r2SCAN meta-GGA predicts that a neutral In vacancy in In2AsBi [P-4m2] (32-atom cell, from the pure elements) has a formation energy of 2.13 eV.